Formula, System, Method, r(Lu-S) [Å]
gaseous LuS⁺, "singlet, cation of: lutetium monosulfide", ωB97X-D3(BJ), 2.174